DFT results

BaAu2SnSeS3 in P1, electrons; r²SCAN with spin–orbit coupling (remark: The undoped crystal's own electrons and holes change the coefficient by 10 μV/K or more up to 10¹⁸ per cm³ at 900 K, and the second set's often at heavier doping and lower temperature too. Those values hang on the gap, and on giving electrons and holes the same relaxation time. r2SCAN usually makes a gap too narrow. HSE06 gives these bands a gap of 1.42 eV); thermopower S with 1e+18 carriers/cm³ at 600 K -482 μV/K; thermopower S with 1e+19 carriers/cm³ at 600 K -289 μV/K; thermopower S with 1e+20 carriers/cm³ at 600 K -133 μV/K; thermopower S with 1e+21 carriers/cm³ at 600 K -73 μV/K
triclinic NaC3H2O3N3·H2O in P-1, p-type conduction; r²SCAN with spin–orbit coupling (remark: The holes are so heavy that they may hop rather than move in bands, which the calculation assumes); thermopower S with 1e+18 carriers/cm³ at 600 K 837 μV/K; thermopower S with 1e+19 carriers/cm³ at 600 K 639 μV/K; thermopower S with 1e+20 carriers/cm³ at 600 K 441 μV/K; thermopower S with 1e+21 carriers/cm³ at 600 K 242 μV/K
orthorhombic HfO3Sr in Pnma, electron carriers; HSE06 with spin–orbit coupling; thermopower S with 1e+18 carriers/cm³ at 600 K -604 μV/K; thermopower S with 1e+19 carriers/cm³ at 600 K -408 μV/K; thermopower S with 1e+20 carriers/cm³ at 600 K -223 μV/K; thermopower S with 1e+21 carriers/cm³ at 600 K -90 μV/K
beta-O2Sb in C2/c, p-type conduction; HSE06 with spin–orbit coupling; thermopower S with 1e+18 carriers/cm³ at 600 K 713 μV/K; thermopower S with 1e+19 carriers/cm³ at 600 K 515 μV/K; thermopower S with 1e+20 carriers/cm³ at 600 K 318 μV/K; thermopower S with 1e+21 carriers/cm³ at 600 K 137 μV/K
monoclinic FMo2O7Sc in P2/c, electron carriers; r²SCAN with spin–orbit coupling; thermopower S with 1e+18 carriers/cm³ at 600 K -673 μV/K; thermopower S with 1e+19 carriers/cm³ at 600 K -475 μV/K; thermopower S with 1e+20 carriers/cm³ at 600 K -277 μV/K; thermopower S with 1e+21 carriers/cm³ at 600 K -96 μV/K
Zn4B6O13 in I-43m, electrons; HSE06 with spin–orbit coupling; thermopower S with 1e+18 carriers/cm³ at 600 K -528 μV/K; thermopower S with 1e+19 carriers/cm³ at 600 K -332 μV/K; thermopower S with 1e+20 carriers/cm³ at 600 K -151 μV/K; thermopower S with 1e+21 carriers/cm³ at 600 K -40 μV/K
orthorhombic Cd2HgO3 in Imm2, electron carriers; r²SCAN with spin–orbit coupling (remark: The undoped crystal's own electrons and holes change the coefficient by 10 μV/K or more up to 10¹⁹ per cm³ at 300 K, up to 10¹⁹ at 600 K and up to 10²⁰ at 900 K, and the second set's often at heavier doping and lower temperature too. Those values hang on the gap, and on giving electrons and holes the same relaxation time. r2SCAN usually makes a gap too narrow. HSE06 gives these bands a gap of 0.29 eV); thermopower S with 1e+18 carriers/cm³ at 600 K -65 μV/K; thermopower S with 1e+19 carriers/cm³ at 600 K -74 μV/K; thermopower S with 1e+20 carriers/cm³ at 600 K -81 μV/K
cubic Ca6GeO8 in Fm-3m, electron carriers; r²SCAN with spin–orbit coupling; thermopower S with 1e+18 carriers/cm³ at 600 K -474 μV/K; thermopower S with 1e+19 carriers/cm³ at 600 K -279 μV/K; thermopower S with 1e+20 carriers/cm³ at 600 K -110 μV/K